Relaxed structures from a DFT study of randomly placed B atoms on Al sites in NiAl (Pm-3m); 6.1 per 100 lattice sites, or 12% of the Al sites

They can include metastable forms, forms that only their symmetry keeps from distorting, and reference structures, such as a clean host or a free molecule. Many lattices were held, and may come from another functional. Learned potentials proposed many of the starting structures, and made any amorphous part.

A periodic cell (93 Al, 13 B and 106 Ni atoms), relaxed in PBEsol with the lattice free:
212
Lattice="0.0125 -11.2871 5.6808 2.8576 -5.6392 -11.3466 14.2356 2.8021 2.8325" pbc="T T T"
B 4.025 -6.796 -9.523
Ni 5.478 -8.116 -8.754
Ni 2.742 -5.503 -8.559
Ni 2.939 -8.331 -8.46
Ni 5.719 -5.57 -8.522
Ni 8.599 -5.561 -8.546
Ni 11.349 -5.646 -8.399
Ni 16.987 -2.748 -8.246
Al 6.997 -10.007 -7.202
Al 7.189 -4.09 -7.179
Al 4.332 -9.808 -7.124
Al 9.873 -7.107 -7.126
Al 12.81 -7.093 -7.051
Al 7.121 -7.043 -7.143
Al 4.318 -6.918 -7.059
Al 15.658 -4.304 -7.054
Al 9.911 -4.19 -7.052
Al 4.315 -4.145 -7.13
Al 12.859 -4.243 -7.044
Ni 3.332 -11.692 -6.051
Ni 5.342 -13.776 -6.017
Ni 11.164 -11.492 -5.903
Ni 8.48 -8.581 -5.786
Ni 14.329 -2.662 -5.775
Ni 5.756 -8.499 -5.683
Ni 11.3 -8.517 -5.747
Ni 14.303 -8.521 -5.65
Ni 2.895 -8.364 -5.715
Ni 2.886 -5.59 -5.668
Ni 11.338 -5.636 -5.655
Ni 5.847 -5.468 -5.65
Ni 2.896 -2.827 -5.66
Ni 11.441 -2.817 -5.687
Ni 5.693 -2.735 -5.712
Ni 2.773 -14.237 -5.61
Ni 14.296 -5.728 -5.647
Ni 8.446 -5.456 -5.594
Ni 5.877 -11.38 -5.491
Ni 8.417 -11.561 -5.327
Ni 8.129 -2.772 -5.164
Al 7.063 -15.439 -4.426
Al 9.961 -9.941 -4.361
Al 4.37 -15.434 -4.257
Al 12.795 -9.97 -4.296
Al 15.682 -9.98 -4.251
Al 4.252 -9.901 -4.333
Al 7.176 -7.091 -4.28
Al 9.927 -7.089 -4.303
Al 12.781 -7.107 -4.293
Al 4.358 -6.985 -4.288
B 7.168 -4.457 -4.275
Al 12.828 -4.212 -4.268
Al 15.641 -4.192 -4.26
Al 10.029 -1.358 -4.325
Al 12.774 -1.342 -4.271
Al 10.13 -12.774 -4.249
Al 4.249 -12.691 -4.167
Al 12.852 -12.738 -4.233
Al 7.154 -9.879 -4.197
Al 15.785 -7.142 -4.225
Al 1.407 -4.227 -4.245
Al 4.351 -4.167 -4.238
Al 9.953 -4.143 -4.217
Al 15.66 -1.399 -4.196
B 7.055 -12.353 -3.934
Ni 6.329 -2.808 -3.333
Ni 8.341 -13.807 -3.21
Ni 2.744 -14.205 -2.94
Ni 5.82 -13.962 -2.948
Ni 5.685 -8.463 -2.882
Ni 14.185 -8.48 -2.884
Ni 2.9 -8.414 -2.906
Ni 11.391 -5.658 -2.893
Ni 14.257 -5.674 -2.888
Ni 2.87 -5.615 -2.873
Ni 8.528 -5.607 -2.904
Ni 5.901 -5.511 -2.937
Ni 11.423 -14.157 -2.761
Ni 5.661 -11.254 -2.826
Ni 2.875 -11.199 -2.771
Ni 11.292 -11.221 -2.795
Ni 8.671 -8.602 -2.776
Ni 11.352 -8.569 -2.837
Ni 2.796 -2.873 -2.804
Ni 14.182 -2.807 -2.837
Ni 11.359 -2.689 -2.772
Ni 14.38 -14.033 -2.691
Ni 14.414 -11.441 -2.719
Ni 8.66 -11.203 -2.683
Ni 8.83 -2.588 -2.61
B 10.084 -9.795 -1.692
Al 15.746 -9.793 -1.49
Al 15.704 -7.064 -1.472
Al 4.325 -6.973 -1.489
Al 9.985 -7.039 -1.454
Al 4.398 -4.177 -1.524
Al 7.236 -4.114 -1.481
Al 1.415 -1.422 -1.489
Al 9.847 -12.826 -1.391
Al 4.243 -12.66 -1.403
Al 7.128 -12.671 -1.433
B 15.686 -12.664 -1.412
Al 12.742 -12.632 -1.4
Al 7.043 -9.851 -1.383
Al 12.883 -9.926 -1.44
Al 1.469 -9.827 -1.437
Al 7.157 -7.126 -1.38
Al 12.817 -7.072 -1.435
Al 10.044 -4.249 -1.404
Al 12.829 -4.241 -1.408
Al 15.658 -4.22 -1.431
Al 4.209 -1.378 -1.41
Al 7.076 -1.418 -1.39
Al 12.821 -1.385 -1.409
Al 4.307 -9.739 -1.296
Al 1.525 -7.045 -1.345
Al 1.498 -4.249 -1.271
B 10.194 -1.65 -1.224
Ni 9.049 -0.046 -0.561
Ni 11.011 -11.046 -0.312
Ni 8.859 -8.811 -0.262
Ni 14.394 -11.359 -0.09
Ni 11.38 -8.559 -0.083
Ni 5.834 -5.49 -0.134
Ni 8.692 -2.693 -0.069
Ni 5.652 0.049 -0.051
Ni 14.263 -8.489 -0.013
Ni 11.4 -5.693 0.029
Ni 8.563 -5.606 -0.018
Ni 14.269 -5.649 -0.002
Ni 11.42 -2.769 0.023
Ni 14.232 -0.019 -0.002
Ni 5.728 -11.354 0.071
Ni 8.385 -11.38 0.078
Ni 2.827 -11.157 0.098
Ni 3.095 -3.032 0.107
Ni 5.682 -2.826 0.072
Ni 14.279 -2.832 0.105
Ni 11.489 -0.036 0.11
Ni 2.766 -8.541 0.243
Ni 3.355 -5.785 0.448
Ni 0.52 -2.528 0.41
Ni 2.433 -0.499 0.405
Ni 5.202 -7.84 0.527
B 4.542 -4.171 1.076
B 6.965 -12.485 1.264
B 1.442 -9.955 1.35
Al 7.076 -9.694 1.336
Al 1.47 -12.74 1.397
Al 12.749 -9.93 1.403
Al 15.707 -9.871 1.401
Al 9.96 -7.15 1.362
Al 1.409 -7.068 1.404
Al 12.809 -7.142 1.426
Al 7.177 -6.956 1.416
Al 7.156 -4.217 1.407
Al 9.995 -4.234 1.428
Al 4.367 -1.351 1.428
Al 7.167 -1.381 1.387
Al 9.953 -1.382 1.445
Al 4.286 -12.729 1.481
Al 9.898 -9.972 1.537
Al 4.359 -9.802 1.517
Al 1.633 -4.398 1.537
Al 12.859 -4.29 1.45
Al 12.903 -1.382 1.524
Al 9.957 1.358 1.457
Al 12.891 1.402 1.496
B 3.801 -7.298 1.868
Ni 5.052 -5.716 2.273
Ni 8.28 -11.486 2.571
Ni 2.794 -11.182 2.718
Ni 5.472 -3.07 2.691
Ni 5.757 -11.37 2.756
Ni 14.264 -11.26 2.784
Ni 2.531 -8.661 2.803
Ni 0.044 -5.795 2.847
Ni 8.585 -5.688 2.839
Ni 11.383 -5.689 2.807
Ni 8.543 -2.852 2.842
Ni 11.216 -8.648 2.942
Ni 8.547 -8.402 2.939
Ni 14.376 -8.421 2.885
Ni 14.351 -5.811 2.938
Ni 14.233 -2.871 2.886
Ni 11.427 -2.821 2.872
Ni 11.341 -0.041 2.873
Ni 5.987 -8.259 2.985
Ni 10.866 -11.334 3.341
Ni 2.55 -6.159 3.267
B 1.101 -7.462 3.989
Al 6.897 -4.483 4.125
Al 7.219 -9.995 4.179
Al 12.829 -9.921 4.235
Al 4.25 -9.811 4.228
B 9.947 -9.672 4.228
Al 12.738 -7.17 4.206
Al 12.811 -4.312 4.24
Al 4.427 -7.086 4.283
Al 9.998 -7.06 4.269
Al 9.95 -4.276 4.273
Al 12.939 -1.4 4.289
Al 1.421 -10.051 4.414
B 7.346 -7.361 4.355
Ni 8.643 -8.6 5.54
Ni 5.946 -8.47 5.51
Ni 14.421 -8.363 5.466
Ni 11.278 -8.644 5.599
Ni 14.261 -5.832 5.573
Ni 11.435 -5.697 5.676
Al 12.831 -7.188 7.025
Al 7.177 -9.897 7.052

A periodic cell (93 Al, 13 B and 106 Ni atoms), relaxed in PBEsol with the lattice free:
212
Lattice="-2.7754 5.6473 -11.2777 2.7977 -11.3545 -5.6741 -14.2116 -2.9135 0.0384" pbc="T T T"
Al -7.048 -6.991 -15.781
Al -12.671 -7.207 -15.621
Al -9.912 -7.198 -15.575
Al -4.313 -7.162 -15.604
Al -7.079 -4.317 -15.474
Al -1.436 -4.246 -15.47
Al -4.335 -4.377 -15.424
Ni -2.838 -5.792 -14.162
Ni -8.426 -5.943 -14.132
Ni 0.054 -5.605 -14.082
Ni -14.171 -3.015 -14.068
Ni -3.277 -2.468 -14.103
Ni -13.921 -5.969 -13.957
Ni -11.187 -2.857 -13.979
Ni -5.715 -2.948 -14.044
Ni -8.604 -2.77 -13.962
Ni -11.551 -8.5 -13.949
Ni -11.335 -5.975 -13.91
Ni -5.909 -5.91 -13.845
B -7.18 -7.505 -13.198
Al -4.322 1.399 -12.85
Al -12.847 -10.094 -12.701
Al -9.968 -9.999 -12.704
B -12.798 -7.285 -12.661
Al -9.752 -7.337 -12.733
Al -4.224 -7.152 -12.72
Al -1.415 -7.125 -12.726
Al -4.276 -4.348 -12.709
Al -1.511 -4.248 -12.745
Al -12.777 -1.58 -12.668
Al -15.571 -1.499 -12.681
B -9.939 -1.485 -12.73
Al -1.335 -1.549 -12.745
Al -7.049 -1.347 -12.724
Al -9.803 -4.534 -12.608
Al -12.623 -4.366 -12.631
Al -7.12 -4.227 -12.648
B -4.337 -1.506 -12.52
B -7.469 1.14 -12.357
Ni -7.751 -6.302 -11.757
Ni -6.064 2.458 -11.686
Ni -5.917 -8.301 -11.544
Ni -3.002 -2.727 -11.473
Ni -5.578 -0.071 -11.502
Ni -2.906 -0.11 -11.465
Ni -11.5 -8.551 -11.429
Ni -13.959 -5.963 -11.393
Ni 0.074 -5.605 -11.393
Ni -5.654 -2.759 -11.353
Ni -11.115 -2.75 -11.439
Ni -8.597 -2.705 -11.379
Ni -14.044 0.015 -11.362
Ni -13.978 2.614 -11.415
Ni -2.9 -8.575 -11.31
Ni -0.054 -8.55 -11.3
Ni -2.851 -5.746 -11.272
Ni -14.212 -2.997 -11.3
Ni -11.376 -0.068 -11.328
Ni -8.736 -0.11 -11.298
Ni -11.38 2.547 -11.313
Ni -2.84 2.802 -11.337
Ni -11.268 -6.011 -11.206
Ni -5.506 -5.735 -11.149
Ni -8.705 2.471 -11.075
Ni -8.611 -8.538 -11.019
B -9.3 -6.526 -10.542
B -10.126 1.12 -10.082
Al -1.421 -1.488 -9.951
Al -4.294 1.383 -9.98
Al -1.406 1.383 -9.958
Al -7.049 -9.953 -9.865
Al -1.465 -7.132 -9.86
Al -12.755 -4.375 -9.908
Al -7.139 -4.359 -9.944
Al -9.954 -4.33 -9.912
Al -4.222 -4.208 -9.882
Al -1.427 -4.24 -9.944
Al -12.764 -1.531 -9.892
Al -7.148 -1.425 -9.866
Al -4.275 -1.406 -9.881
Al -15.596 1.35 -9.871
Al -7.03 1.294 -9.893
Al -4.286 4.213 -9.936
Al -12.838 -10.006 -9.815
Al -10.062 -9.966 -9.796
Al -4.287 -10.009 -9.805
Al -9.963 -1.505 -9.794
Al -12.814 1.365 -9.795
Al -12.733 -7.29 -9.726
Al -4.231 -7.266 -9.731
Al -6.977 -7.231 -9.674
Ni -10.317 -7.636 -9.389
Ni -10.993 2.63 -8.844
Ni -8.756 0.238 -8.687
Ni -8.648 -5.868 -8.59
Ni -11.305 0.046 -8.551
Ni -2.85 2.794 -8.553
Ni -5.76 -11.435 -8.486
Ni -8.491 -2.98 -8.46
Ni -14.203 -2.948 -8.498
Ni -5.727 -2.862 -8.525
Ni -0.001 -2.883 -8.478
Ni -14.191 -0.087 -8.473
Ni -2.831 -0.048 -8.48
Ni -8.503 2.843 -8.498
Ni -5.669 2.766 -8.458
Ni -11.423 -11.481 -8.417
Ni -8.552 -11.346 -8.425
Ni -0.154 -8.616 -8.383
Ni -11.41 -5.692 -8.415
Ni -0.115 -5.691 -8.435
Ni -5.572 -5.617 -8.428
Ni -2.854 -5.602 -8.433
Ni -11.37 -2.945 -8.442
Ni -2.84 -2.841 -8.422
Ni -5.685 -0.054 -8.403
Ni -8.32 -8.74 -8.228
Ni -2.881 -9.051 -7.966
Ni -5.709 -8.973 -7.96
B -7.216 -10.232 -7.247
Al -10.072 -9.937 -7.056
Al -1.503 -7.141 -7.071
Al 1.377 -7.088 -7.068
Al -9.947 -4.352 -7.052
Al -12.755 -1.458 -7.05
Al -9.938 -1.424 -7.065
Al -1.397 -1.411 -7.052
Al -4.254 1.388 -7.066
Al -1.402 1.406 -7.083
Al -9.934 -12.839 -7.028
Al 1.334 -9.92 -7.037
B -1.184 -9.831 -6.993
Al -12.79 -7.235 -7.001
Al -9.975 -7.223 -7.026
Al -7.067 -7.092 -7.011
Al -4.251 -7.138 -6.993
Al -12.803 -4.342 -7.012
Al -7.07 -4.306 -7.021
Al -1.455 -4.254 -6.971
Al -7.102 -1.489 -7.006
Al -4.289 -1.47 -7.014
Al -10.01 1.434 -6.983
Al -7.168 1.37 -7.021
Al -4.27 -4.211 -6.861
B -4.299 -9.504 -6.582
Ni -2.86 -10.837 -6.176
Ni -5.673 -10.943 -6.012
Ni -8.394 -11.215 -5.81
Ni 2.723 -11.326 -5.673
Ni -0.201 -11.19 -5.685
Ni -8.58 -2.915 -5.659
Ni -11.394 -11.425 -5.614
Ni -8.468 -8.612 -5.621
Ni -0.163 -8.507 -5.56
Ni -11.365 -5.799 -5.61
Ni -0.075 -5.782 -5.553
Ni -8.526 -5.727 -5.636
Ni -5.666 -5.712 -5.563
Ni -14.168 -2.877 -5.598
Ni -11.366 -2.893 -5.624
Ni -0.014 -2.821 -5.59
Ni -14.197 -0.074 -5.57
Ni -8.534 -0.067 -5.588
Ni -5.658 -0.06 -5.599
Ni -2.872 0.003 -5.609
Ni -11.41 -8.636 -5.494
Ni -5.751 -8.493 -5.509
Ni -2.764 -8.439 -5.457
Ni -2.755 -5.852 -5.463
Ni -2.827 -2.717 -5.536
Ni -11.373 0.016 -5.537
Ni -5.237 -2.603 -4.995
B -1.315 -7.101 -4.479
B -3.992 -1.147 -4.337
Al -9.877 -10.055 -4.156
Al -9.939 -7.186 -4.173
Al 1.406 -7.195 -4.176
Al -12.777 -7.138 -4.155
Al -7.17 -7.072 -4.171
Al -12.754 -4.327 -4.17
Al -9.934 -4.343 -4.24
Al -7.051 -4.242 -4.169
Al -1.457 -4.23 -4.208
Al -7.21 -1.556 -4.192
Al -12.75 -1.493 -4.162
Al -9.974 -1.491 -4.193
Al -1.392 -1.327 -4.209
Al -4.319 1.428 -4.203
Al -1.434 1.435 -4.209
Al -7.098 -10.043 -4.128
Al -4.327 -7.133 -4.124
Al -4.123 -4.503 -3.894
Ni -5.504 -0.397 -3.102
Ni -3.055 -2.518 -3.015
Ni -2.322 -6.23 -2.923
Ni 0.049 -5.66 -2.861
Ni -14.207 -2.876 -2.755
Ni -0.056 -2.807 -2.813
Ni -2.974 0.07 -2.787
Ni -11.198 -5.59 -2.656
Ni -11.284 -2.984 -2.707
Ni -8.709 -3 -2.678
Ni -5.896 -5.768 -2.595
Ni -8.578 -5.734 -2.644
Ni -5.437 -3.135 -2.433
Al -12.853 -4.317 -1.373
B -9.939 -4.324 -1.389
Al -7.209 -4.293 -1.404
Al -7.072 -1.462 -1.449
Al -9.885 -1.42 -1.352
Al -1.556 -1.422 -1.4
Al -4.35 -1.328 -1.309

A periodic cell (93 Al, 13 B and 106 Ni atoms), relaxed in PBEsol with the lattice free:
212
Lattice="-0.0245 -5.6709 11.3938 -8.4952 8.4432 5.6836 -11.3491 -8.4844 -2.8129" pbc="T T T"
Al -9.96 -6.942 -1.458
Ni -5.137 -3.031 -0.273
Ni -13.961 -5.642 -0.199
Ni -8.244 -5.693 -0.114
Ni -11.48 -5.563 -0.132
Ni -11.406 -8.384 0.032
Ni -8.37 -2.772 0.002
B -12.475 -6.834 1.116
Al -1.375 1.223 1.192
Al -9.909 -7.024 1.359
Al -9.897 -4.272 1.357
Al -6.933 -4.214 1.417
Al -9.943 -1.497 1.396
Al -12.804 -1.431 1.422
Al -4.155 1.203 1.383
Al -15.5 -4.357 1.459
Al -12.826 -4.282 1.467
Al -4.223 -1.48 1.463
Al -6.914 -1.436 1.492
Al -1.503 -1.392 1.493
Al -4.167 -4.203 1.586
Ni -14.082 -6.31 2.273
Ni -11.884 -8.356 2.447
Ni -11.472 -5.779 2.69
Ni -8.513 -5.663 2.829
Ni -17.037 -2.94 2.824
Ni -11.393 -2.893 2.834
Ni -8.449 -2.876 2.796
Ni -14.235 -2.775 2.847
Ni -11.334 -0.087 2.848
Ni -8.534 -0.068 2.813
Ni -8.467 -8.462 2.859
Ni -5.606 -5.663 2.945
Ni -14.267 0.054 2.926
Ni -16.89 0.208 2.933
Ni -5.368 2.482 2.981
Ni -5.538 -2.765 3.057
Ni -2.519 0.322 3.142
Ni -5.111 -0.17 3.288
Ni -2.929 -2.235 3.461
B -1.234 -1.272 3.967
Al -12.905 -9.844 4.226
Al -10.05 -7.135 4.182
Al -12.839 -4.348 4.214
Al -9.99 -4.306 4.216
Al -9.927 -1.488 4.249
Al -18.476 -1.311 4.176
Al -7.078 1.322 4.204
Al -9.93 1.416 4.243
B -12.83 3.936 4.178
Al -7.056 4.123 4.21
Al -10.109 -9.941 4.302
Al -12.851 -7.091 4.272
Al -7.115 -7.038 4.327
Al -15.599 -4.334 4.251
Al -7.092 -4.291 4.307
Al -4.181 -4.295 4.312
Al -15.658 -1.459 4.26
Al -7.08 -1.457 4.298
Al -12.804 -1.441 4.279
B -15.554 1.378 4.279
Al -12.664 1.361 4.254
Al -9.859 4.281 4.259
B -4.423 1.259 4.512
B -4.532 -1.709 4.628
Ni -3.154 -0.345 5.333
Ni -0.271 -2.53 5.423
Ni -14.32 0.166 5.521
Ni -14.091 2.825 5.541
Ni -16.938 0.134 5.561
Ni -5.56 2.667 5.595
Ni -11.455 2.997 5.569
Ni -11.421 -8.465 5.737
Ni -8.641 -8.492 5.704
Ni -11.41 -5.694 5.736
Ni -8.658 -5.702 5.691
Ni -14.203 -2.923 5.666
Ni -11.397 -2.897 5.681
Ni -8.555 -2.897 5.675
Ni -17.064 -2.838 5.693
Ni -11.322 -0.062 5.682
Ni -5.648 -0.065 5.687
Ni -8.494 -0.021 5.659
Ni -8.477 2.776 5.657
Ni -14.183 -8.484 5.806
Ni -14.21 -5.714 5.803
Ni -5.522 -5.589 5.842
Ni -5.626 -2.966 5.799
Ni -8.482 5.547 5.819
Ni -11.218 5.595 5.759
Ni -3.045 -2.982 5.897
Ni -10.977 -11.815 6.227
Al -12.772 -10.073 6.973
Al -7.145 -7.007 7.105
Al -7.203 -4.299 7.134
Al -15.648 -4.237 7.147
B -4.358 -4.189 7.062
Al -9.917 -1.461 7.115
Al -7.131 -1.461 7.144
Al -15.593 -1.392 7.066
Al -12.822 -1.417 7.068
Al -18.438 -1.319 7.091
Al -4.186 1.343 7.056
Al -12.771 1.392 7.067
Al -9.924 1.378 7.075
Al -7.097 1.363 7.13
Al -7.079 4.156 7.138
Al -4.289 -7.196 7.178
Al -15.606 -7.137 7.23
Al -12.801 -7.113 7.232
Al -10.009 -7.11 7.204
Al -9.979 -4.27 7.167
Al -12.796 -4.245 7.164
Al -1.332 -4.103 7.165
Al -4.304 -1.412 7.166
Al -15.528 1.416 7.158
Al -9.938 4.18 7.188
Al -9.943 -9.92 7.263
Ni -5.43 -5.467 8.34
Ni -3.086 -3.068 8.416
Ni -2.808 -5.857 8.506
Ni -5.657 -2.953 8.457
Ni -17.068 -2.784 8.517
Ni -11.376 -0.043 8.473
Ni -5.651 2.765 8.534
Ni -17.043 -5.67 8.565
Ni -14.22 -5.606 8.612
Ni -11.407 -5.642 8.623
Ni -8.523 -2.884 8.619
Ni -14.199 -2.786 8.569
Ni -11.374 -2.775 8.554
Ni -14.15 -0.037 8.622
Ni -8.546 -0.045 8.612
Ni -5.656 -0.027 8.553
Ni -11.333 2.639 8.569
Ni -8.576 2.761 8.611
Ni -8.572 5.735 8.558
Ni -8.236 -11.388 8.741
Ni -11.618 -11.146 8.743
Ni -14.062 -8.729 8.675
Ni -11.481 -8.645 8.675
Ni -8.433 -8.354 8.685
Ni -8.559 -5.723 8.659
Ni -5.881 -7.906 8.908
B -4.307 -6.819 9.638
Al -1.576 -4.344 9.925
Al -18.499 -4.23 9.903
B -12.814 -9.894 10.007
Al -9.836 -9.905 10.001
Al -6.947 -9.763 9.975
Al -15.617 -7.079 10.025
Al -12.816 -7.073 9.991
Al -10.01 -7.118 10.032
B -7.466 -7.063 9.983
Al -7.058 -4.322 9.982
Al -4.323 -4.302 10.048
Al -15.683 -4.245 10.029
Al -12.754 -4.162 10.044
Al -7.067 -1.475 9.986
Al -4.275 -1.482 9.979
Al -15.666 -1.442 9.997
Al -9.956 -1.424 10.043
Al -7.101 1.377 9.986
Al -10.013 4.219 9.972
Al -7.168 4.251 9.958
Al -9.954 -4.248 10.051
Al -12.695 -1.392 10.102
Al -12.715 1.329 10.086
Al -9.997 1.312 10.082
Ni -5.772 -6.218 10.882
Ni -3.114 -6.002 11.126
Ni -14.146 -8.631 11.317
Ni -11.53 -8.65 11.298
Ni -8.365 -5.823 11.379
Ni -11.382 -5.684 11.423
Ni -14.155 -5.629 11.38
Ni -14.222 -2.773 11.444
Ni -2.842 -2.847 11.423
Ni -8.508 -0.054 11.416
Ni -14.27 -0.045 11.402
Ni -8.598 2.732 11.439
Ni -8.488 -2.866 11.47
Ni -5.681 -2.864 11.478
Ni -17.057 -2.843 11.496
Ni -5.706 -0.051 11.465
Ni -17.413 -5.438 11.713
Ni -11.229 -2.666 11.665
Ni -11.314 2.759 11.651
Ni -10.912 -0.078 12.079
B -9.672 -1.625 12.636
B -9.84 1.579 12.68
Al -15.671 -7.037 12.807
Al -7.006 -4.362 12.85
Al -9.933 -4.327 12.828
Al -15.555 -4.249 12.777
Al -12.748 -4.242 12.847
Al -4.287 -1.521 12.842
Al -7.094 -1.452 12.896
Al -15.612 -1.366 12.913
Al -7.073 1.363 12.856
Al -12.897 -1.381 12.98
B -17.938 -3.974 13.099
Ni -19.386 -5.258 13.686
Ni -9.055 -0.014 13.806
Ni -8.696 2.601 14.038
Ni -8.682 -2.747 14.113
Ni -11.42 -2.683 14.316
Ni -5.576 -0.089 14.263
Ni -14.194 -2.996 14.384
Ni -11.854 -0.076 14.745
Al -7.182 1.196 15.581
Al -9.84 1.331 15.721
